Simulation summary

Crystal & Method & Remark & ΔHr(T = 298 K) [kJ/mol] \\
\hline
gas-phase proton-transfer reaction SiH2ClOCH3 + CH3OH → SiH2(OCH3)2 + HCl & CCSD(T)//ωB97X-D3(BJ) & - & -11.2 \\
TaH3Cl2 + BH3 → TaH4Cl + BH2Cl (gas-phase ligand exchange) & r²SCAN-D4//ωB97X-D3(BJ) & not checked against measurements & 112.4 \\
gas-phase proton-transfer reaction ZrF4 + HBr → ZrBrF3 + HF & CCSD(T)//ωB97X-D3(BJ) & the same calculation in ωB97M-V missed its lab check on transition metals' reaction enthalpies & 21.3 \\
SiHBr3 + AlH3 → SiH2Br2 + AlH2Br (gas-phase ligand exchange) & CCSD(T)//ωB97X-D3(BJ) & not checked against measurements & -78.2 \\